Calculated properties

Within hybrid DFT (HSE06), a Hf substitutional on In paired with an O vacancy in bixbyite diindium trioxide (In site, CN = 6 (O), d_avg = 2.19 Å, M = 1 μB (q = +2), 0 μB (q = +1)) (remark: the pair isn't bound at some charges; the host also self-traps holes; from an extrapolated curve; such barriers missed their lab check, and real ones can be far lower) is found to have a Marcus hole-capture barrier, q = +1 of 1.06 eV.

Within HISS, an As substitutional on Al in α-aluminum(III) oxide (R-3c) (μ_tot(q = 0) = 0 μB, μ_tot(q = -1) = 1 μB) (remark: other motions may carry the capture; such barriers missed their lab check, and real ones can be far lower) is found to have a Marcus hole-capture barrier, q = -1 of 1.62 eV.

A substitutional Au dopant paired with a substitutional Se dopant in diamond cubic elemental silicon (μ_tot(q = 0) = 1 μB, μ_tot(q = -1) = 0 μB) was studied in hybrid DFT (HSE06) (remark: such barriers missed their lab check, and real ones can be far lower), where its Marcus barrier height for electron trapping at the defect with charge 0 equals 0.00 eV and its Marcus hole-capture barrier, q = -1 equals 1.22 eV.

A hafnium–oxygen divacancy in monoclinic hafnium(IV) oxide (O site type: 3 × Hf at mean 2.08 Å, spin polarization 0 μB at q = 0 and 1 μB at q = -1, metastable minimum used for q = 0) was studied in HISS (remark: a lower electronic state was found; one charge is never the lowest (negative U); the carrier changes its orbital on the way; one vibration describes it poorly; such barriers missed their lab check, and real ones can be far lower), where its Marcus barrier height for electron trapping at the defect with charge 0 equals 0.00 eV.

Within hybrid DFT (HSE06), a Pt substitutional on Zn in zincite (zinc monoxide) (μ_tot(q = +2) = 2 μB, μ_tot(q = +1) = 1 μB) (remark: the spin is unsure; the carrier changes its orbital on the way; such barriers missed their lab check, and real ones can be far lower) is found to have a Marcus barrier height for electron trapping at the defect with charge +2 of 0.21 eV, an Eb,p (classical, CC diagram, q = +1 before capture) of 0.00 eV and a Marcus hole-capture barrier, q = +1 of 0.01 eV.

Within hybrid DFT (HSE06), a Mn substitutional on In in zinc-blende indium monophosphide (μ_tot(q = 0) = 4 μB, μ_tot(q = -1) = 5 μB) (remark: depends on the cell's size; such barriers missed their lab check, and real ones can be far lower) is found to have a Marcus hole-capture barrier, q = -1 of 0.03 eV.

Within DFT (r2SCAN), a S substitutional on O in hafnium zirconate (Pc) (at an O site coordinated by 2 Hf and 2 Zr (mean distance 2.19 Å), magnetic moment 0 μB in charge state +6 and 1 μB in charge state +5) (remark: it has rearranged away from the named sites; one charge is never the lowest (negative U); an unsure charge correction; the carrier changes its orbital on the way; a lower structure may be missing; such barriers missed their lab check, and real ones can be far lower) is found to have a Marcus barrier height for electron trapping at the defect with charge +6 of 0.04 eV.

Antisite Ga on the Zn sublattice paired with antisite Zn on the Ga sublattice in indium gallium zinc oxide (P2/m) (ordered cation arrangement, net magnetization 1 μB (q = +1), 0 μB (q = 0), local-minimum rather than ground-state structure for q = 0) was studied in hybrid DFT (HSE06) (remark: from an extrapolated curve; such barriers missed their lab check, and real ones can be far lower), where its Marcus barrier height for electron trapping at the defect with charge +1 equals 1.09 eV, its Eb,p (classical, CC diagram, q = 0 before capture) equals 0.06 eV and its Marcus hole-capture barrier, q = 0 equals 0.09 eV.

A S substitutional on O paired with a Ga vacancy in β-gallium sesquioxide (C2/m) (with the Ga site 4-coordinated by O (⟨d⟩ = 1.84 Å) and the O site 3-coordinated by Ga (⟨d⟩ = 1.91 Å), net spin moment 1 μ_B at q = -2, 0 μ_B at q = -3) was studied in hybrid DFT (HSE06) (remark: one charge is never the lowest (negative U); the host also self-traps holes; such barriers missed their lab check, and real ones can be far lower), where its Marcus hole-capture barrier, q = -3 equals 0.95 eV.

Within DD-r2SCAN, Ga on Si's site next to Zr on Si's site in alpha-quartz SiO2 (P3221) (net spin 1 μB at charge 0 and 0 μB at charge -1) (remark: the pair isn't bound at some charges; such barriers missed their lab check, and real ones can be far lower) is found to have a Marcus hole-capture barrier, q = -1 of 0.45 eV.

A Mg substitutional on Si paired with a Si vacancy in 4H-carborundum (P6_3mc) (both on k sites of Si, spin moment 0 μB in charge state 0 and 1 μB in charge state -1, metastable in charge state 0) was studied in DFT (r2SCAN) (remark: the same atoms are lower as another defect; may be a broken-symmetry spin state; such barriers missed their lab check, and real ones can be far lower), where its Marcus hole-capture barrier, q = -1 equals 0.04 eV.

A Pd substitutional on Zr in monoclinic zirconium(IV) oxide (total magnetic moment 1 μB for q = -1 and 0 μB for q = -2, metastable configuration at q = -1) was studied in HISS (remark: the carrier changes its orbital on the way; such barriers missed their lab check, and real ones can be far lower), where its Marcus barrier height for electron trapping at the defect with charge -1 equals 1.32 eV.